Calculated properties

compound	symmetry	functional	remark	result
tetragonal KCaSb	P4/nmm	PBEsol	-	reciprocal of the direction-averaged inverse hole effective mass 2.289 m_e; Hill-averaged shear modulus G_H 9.83 GPa; E_VRH 25.28 GPa; stiffness matrix element C11 39.05 GPa; stiffness matrix element C12 4.23 GPa
CdIn2PbO6	R-3	r2SCAN	doubtful	reciprocal of the direction-averaged inverse hole effective mass 1.431 m_e